DFT results

Cu7O8 [R-3m]; r²SCAN (remark: the magnetic order is undecided); net magnetization: 0.1 μB per atom
CoF4 [C2/c]; r2SCAN+U; net magnetization: 0.0 μB per atom
ZrNb2B2 [P4/mbm]; r²SCAN; net magnetization: 0.0 μB per atom
NiRu2B2 [P4/mbm]; r²SCAN; net magnetization: 0.0 μB per atom
As2Cu2K3Na [Pmm2]; r²SCAN; net magnetization: 0.0 μB per atom
KBe13 [Fm-3c]; r2SCAN+rVV10; net magnetization: 0.0 μB per atom
In2NiRh [Fm-3m]; r²SCAN; net magnetization: 0.0 μB per atom
AlLiS2 [P3221]; r²SCAN; net magnetization: 0.0 μB per atom